DFT results

A free-standing 1.11 nm thick (110) film of TaC in Fm-3m (7 atomic layers, 300 K, current along [001]) was studied in r2SCAN (remark: not checked against measurements), where its ballistic conductance divided by width (Gb/W) equals 10.4 G₀/nm, its area-specific ballistic conductance G_bal/A equals 0.731 ×10¹⁵ S/m², its bulk-normalized ballistic conductance per area equals 0.777 and its conductivity relative to bulk at the same constant relaxation time equals 0.484.

Within RPBE on rescaled r²SCAN geometries, a freestanding (100) thin film (t = 1.08 nm) of PtAl2 (platinum dialuminide) in #225 (7 atomic planes, both outermost planes Al, [001] transport at 300 K) (remark: not checked against measurements) is found to have a ballistic conductance divided by width (Gb/W) of 10.4 G₀/nm, an area-specific ballistic conductance G_bal/A of 0.734 ×10¹⁵ S/m², a bulk-normalized ballistic conductance per area of 0.817 and a conductivity relative to bulk at the same constant relaxation time of 0.662.